Computed values

| crystal | space group | case | functional | remark | average electron effective mass [mₑ] |
|---|---|---|---|---|---|
| MgScNO | Pbcm | at 1.5 GPa | TASK | - | 0.69 |
| C6H17AsN2O5 | P-1 | - | r²SCAN+D3(BJ) | doubtful: the cell isn't fully relaxed | 0.86 |
| C2H12Ga2N2 | P21/c | +1.5% shear strain between [001] and [010] | r²SCAN+D3(BJ) | - | 1.02 |
| SnPb2TeO4Br2 | Amm2 | +2.4% biaxial strain in the (100) plane | HSE | - | 0.34 |
| Lu3Ta2N5O2 | I4/mmm | - | r²SCAN | - | 0.17 |
| Cu3AgHf2S4Se2 | P1 | - | DFT-LDA | - | 1.09 |
| S | P3221 | - | OFR2 | - | 0.94 |
| Na2LiAu3C6 | R32 | - | BEEF-vdW | - | 0.35 |
| Be2SSe | I-42d | -3% biaxial strain in the (100) plane, other dimensions held | GGA-PBEsol | doubtful | 0.34 |
| Ca5B3O9F | Cm | +6.75% shear strain between [100] and [010] | MS1 | - | 0.57 |
| Mg5ZnS2Te4 | P3m1 | - | GGA-PBEsol | - | 0.19 |
| ScGe3O6H3 | R3m | at 3 GPa | r²SCAN | - | 0.76 |
| wurtzite-stannite MgCu2SiSe4 | - | +0.5% uniaxial strain along [010] | GGA-PBEsol | - | 0.12 |
| Cs2Mg2KTlTe4 | Cm | +3% shear strain between [100] and [010] | N12 | - | 0.39 |
| Sr2TeSe2 | I4/mmm | at 4 GPa | r²SCAN | - | 0.31 |
| Sr4Hf3O10 | I4/mmm | - | GGA-PBEsol | - | 0.48 |
| Ba2SrSb2 | P-3m1 | - | EV93 | - | 0.42 |
| SrPbTeO6 | P312 | - | r²SCAN | - | 0.44 |
| Cs2CaMg2Te4 | C2/m | - | r²SCAN | doubtful | 0.42 |
| CCl3F3Sn | C2/m | - | r²SCAN+D3(BJ) | doubtful | 2.42 |
| Rb2Pb2AsP | R3m | - | r²SCAN+rVV10 | - | 0.27 |
| Lu3AlTe6 | R-3 | - | r²SCAN | - | 0.51 |
| wolframite-type InVO4 | P2/c | -1% biaxial strain in the (100) plane | optB88-vdW | - | 2.46 |
| HfS3 | P21/m | -3% uniaxial strain along [100] | rev-vdW-DF2 | - | 0.64 |